Simulation summary

According to DFT (r2SCAN), a Zn atom (bonded to 4 O; 2.97 Å from the defect) at an O vacancy (charge 0; the missing O was bonded to 2 In and 1 Ga; nearest metals In at 1.5 Å, Ga at 1.9 Å, Zn at 3.0 Å, In at 3.1 Å and Ga at 3.4 Å) in amorphous InGaZnO4 of low density (4.75 g/cm³) (remark: not checked against measurements; a learned potential made the glass; includes a lasting rearrangement of the glass; with the core hole its sign may differ) has an initial-state Zn 1s core-level shift (CLS) from the mean Zn binding energy in the defect-free film of -0.47 eV and an initial-state Zn 1s core-level binding energy shift relative to the same atom in the defect-free structure of 0.10 eV.

At the DFT (LDA) level, Zn-Zr co-doped wurtzite AlN with 8.33% Zn and 8.33% Zr on the cation sites ((0001) film, ε_xx = ε_yy = -2%, single SQS cell (Al40Zn4Zr4N48)) (remark: the same calculation in r2SCAN+rVV10 missed its lab check) shows an electromechanical coupling coefficient k_t² of 6.0 %.